Simulation summary

[DFT (LDA)] Ga4Te3S [Cm]: direction-averaged hole mass mh (harmonic mean) = 0.305 m₀
[DFT-PBEsol] Mg2SnO2Se2 [Cm]: mean Sn–neighbor distance (2 nearest neighbors) = 2.007 angstrom
[DFT-PBEsol] Al3As2Sb [Imm2], (100)-oriented surface, t_film = 4.1 Å: valence band maximum below the vacuum level = 5.47 eV
[DFT-PBEsol] RuP [Pnma], (100) surface, 5.5 Å film: average distance from each atom to its closest neighbor = 2.298 angstrom, film thickness measured between the outermost atomic centers = 4.650 angstrom, closest atom–atom distance = 2.296 angstrom
[DFT (LDA)] NiCuAl [I4mm], (100)-oriented surface, t_film = 5.8 Å (remark: doubtful): DOS within ~0.2 eV of EF = 0.486 states/eV per atom
[DFT-PBEsol] TiNbO4 [Cmmm], (100)-oriented surface, t_film = 13.2 Å: DOS within ~0.2 eV of EF = 0.476 states/eV per atom
[SevenNet-0 (machine-learned potential)] zinc-blende GaN [F-43m], (110) surface, 6.3 Å film: specific surface energy = 1.57 J m⁻²
[PBE+D3(BJ)] Zn3InAlO6 [R3m], neutral native O interstitial (O_i), 33-atom supercell, elemental reference states (remark: doubtful: it includes the strain energy of another functional's geometry): ΔEf = 2.01 eV
[PET-OMat-S (machine-learned potential)] Al2PAs [R3m], (11-20)-oriented surface, t_film = 17.8 Å: specific surface energy = 0.76 J m⁻²
[PET-OMAD-S (machine-learned potential)] In3PAsSb [Cm] (remark: without LO-TO splitting): highest optical phonon frequency at Γ = 303 cm⁻¹
[PET-OMat-S (machine-learned potential)] Al2CTe [R3m], Cd substituting for Al (4-fold site), 1 in 32: energy of substitution = 1.31 eV
[DFT-PBE] rocksalt HfC [Fm-3m]: electronic DOS g(EF) = 0.145 states/eV per atom